Compound, Space group, Functional, Density of states at the Fermi energy [per eV per atom]
Y2ZnGa3, No. 156, r2SCAN, 0.47
Ba2SrYO4, No. 10, r2SCAN, 0.22